GGA-PBEsol predicts that a Si_Ge center in Pd2LaGeSb in Cmme (1 in 6) has an energy of substitution of -0.2 eV.
SCAN+rVV10 predicts that a Li_Zn center (next to 1 S and 3 Se) in ZnMgSSe in Cm (1 in 8) (remark: doubtful: it includes the strain energy of another functional's geometry) has an energy of substitution of 0.5 eV.
MACE-MPA-0 (machine-learned potential) gives a Zn_In center in InAg3 in C2/m (1 in 8) an energy of substitution of 0.1 eV.
r²SCAN gives a Mg_Ta center in Ta2Si (ditantalum silicide) in I4/mcm (1 in 16) an energy of substitution of 1.5 eV.
MACE-MPA-0 (machine-learned potential) predicts that an In_Pb center (next to 6 Te) in Sn3Pb3SeTe5 in P2/m (1 in 6) has an energy of substitution of 0.3 eV.
r²SCAN+rVV10 predicts that N substituting for C in H3Sn2PCO3Cl2 in P-1 (1 in 4) has an energy of substitution of 1.2 eV.
LDA gives a Zr_Ta center in WTaN in P4/nmm (1 in 8) (remark: doubtful: it includes the strain energy of another functional's geometry) an energy of substitution of -1.3 eV.
mBEEF gives a Ni_Cu center (7-fold site) in BiCuSr in R3m (1 in 8) (remark: doubtful: it includes the strain energy of another functional's geometry) an energy of substitution of 0.2 eV.
HSE predicts that an Ir_Zr center in cubic perovskite barium zirconate (1 in 8) (remark: doubtful: it includes the strain energy of another functional's geometry) has an energy of substitution of 9.0 eV.
AM05 gives Au substituting for Al (site 1 of 2) in D022 TiAl3 in I4/mmm (1 in 27) (remark: doubtful: it includes the strain energy of another functional's geometry) an energy of substitution of 0.6 eV.
SOGGA predicts that an Al_Ge center in V2Ta2GeSi in P4mm (1 in 4) (remark: doubtful: it includes the strain energy of another functional's geometry) has an energy of substitution of 1.0 eV.
r²SCAN+SOC predicts that Pd substituting for Pt in Ta3Pt in Pm-3n (1 in 8) (remark: doubtful: it includes the strain energy of another functional's geometry) has an energy of substitution of 1.2 eV.
GGA-PBEsol gives a Ge_Ga center (next to 3 As and 1 Te) in Ga5As3Te3 in Pmm2 (1 in 15) an energy of substitution of 1.3 eV.
GGA-PBEsol gives a Ni_Pd center (site 3 of 3) in tetragonal palladium sulfide (1 in 16) an energy of substitution of 0.2 eV.
mBEEF predicts that a Hg_In center (next to 1 As and 5 Sb) in In7As3Sb4 in C2/m (1 in 21) (remark: doubtful: it includes the strain energy of another functional's geometry) has an energy of substitution of 0.3 eV.
LDA gives a Co_Ir center in AuIr2Ti2 in P4/mbm (1 in 12) (remark: doubtful: it includes the strain energy of another functional's geometry) an energy of substitution of 0.6 eV.
r²SCAN predicts that a Cd_Ga center (site 3 of 6) in AlGa6P3As4 in Cm (1 in 18) has an energy of substitution of 1.4 eV.
LDA gives Ag substituting for Pt (14-fold site) in CaSc2Pt3 in P4/mmm (1 in 12) (remark: doubtful: it includes the strain energy of another functional's geometry) an energy of substitution of 1.6 eV.
HSE predicts that a Na_Ca center (site 1 of 2) in MnCa3N4 in Pmn21 (1 in 12) has an energy of substitution of 2.3 eV.
WC gives a La_Sr center in ZnPt2MgSr in I-4m2 (1 in 5) (remark: doubtful: it includes the strain energy of another functional's geometry) an energy of substitution of -0.5 eV.
r²SCAN predicts that Mo substituting for Nb (site 3 of 3) in HfNb3CN2 in C2 (1 in 15) has an energy of substitution of 1.0 eV.
r²SCAN predicts that a Ta_Gd center (site 1 of 3) in monoclinic gadolinium oxide (1 in 12) (remark: doubtful: it includes the strain energy of another functional's geometry) has an energy of substitution of 5.1 eV.
HSE predicts that an In_Al center in AlLiRb2F6 in P-3m1 (1 in 6) (remark: doubtful: it includes the strain energy of another functional's geometry) has an energy of substitution of 5.1 eV.
GGA-PBEsol gives an I_Cl center in cubic thallium manganese chloride (1 in 18) an energy of substitution of 1.1 eV.
r²SCAN+rVV10 gives a Ge_Sn center in stannite SnHgCu2Te4 (1 in 4) an energy of substitution of 0.4 eV.
HSE gives a N_C center (site 4 of 7) in Zr3Hf4C7 in Cm (1 in 21) (remark: doubtful: it includes the strain energy of another functional's geometry) an energy of substitution of -2.3 eV.
r²SCAN predicts that Pb substituting for In in InAl5As3Sb3 in P3m1 (1 in 4) has an energy of substitution of 1.5 eV.
vdW-DF3-opt1 predicts that a Ga_Zn center in HfZn2O4 in C2/m (1 in 10) (remark: doubtful: it includes the strain energy of another functional's geometry) has an energy of substitution of 0.9 eV.
r²SCAN gives a Ca_Na center (12-fold site) in Na2Ge3P3 in P-1 (1 in 8) an energy of substitution of -0.2 eV.
GGA-PBEsol predicts that Bi substituting for In in Pd3In in Pm-3m (1 in 8) (remark: doubtful) has an energy of substitution of 0.4 eV.
r²SCAN gives a Si_Ge center (4-fold site) in Ga4AgSr2Ge3 in C222 (1 in 9) an energy of substitution of 0.3 eV.
r²SCAN predicts that a Zn_Cu center in Cu4AgTi in F-43m (1 in 16) has an energy of substitution of -0.3 eV.